Q: What does PET-MAD-S 1.6 (machine-learned potential) give for Ti2NbVN4 [C2/m]?
A: The cell volume per atom is 10 Å3/atom.

Task: estimate the PBEsol result for KSnAs [P63mc].
Answer: ΔEf -0.4 eV atom⁻¹

Task: estimate the PW91 result for AlGa2SbAs2 [P3m1] (+2% biaxial strain in the (10-10) plane) (remark: doubtful: it includes the strain energy of another functional's geometry).
Answer: E_strain -3.160 meV atom⁻¹

Q: What does vdW-DF-C09 give for ZrSi₅N₈ [Pm, monoclinic] (remark: doubtful: it includes the strain energy of another functional's geometry)?
A: The ΔEf is -1.3 eV atom⁻¹.

Task: estimate the PBE result for Na₂H₄NiSe₂O₁₀ [P-1, triclinic] (-1% equibiaxial strain in (100)).
Answer: cell volume per atom 11 Å3/atom

Q: What does PBEsol give for SrCd₂As₂ [P-3m1, trigonal] (under uniaxial strain of +2% in the [1-100] direction) (remark: without LO-TO splitting)?
A: The highest optical phonon frequency at Γ is 167 1/cm.

Q: What does PET-OMAD-S (machine-learned potential) give for NaTl-type LiCd [Fd-3m, cubic]?
A: The cell volume per atom is 18 Å3/atom.

Q: What does PBEsol give for Tl3NbS2Se2 [Fmm2] (-2.4% biaxial strain in the (001) plane)?
A: The E_strain is 6.368 meV atom⁻¹ and the mean in-plane stress (negative in compression) is -1.471 GPa.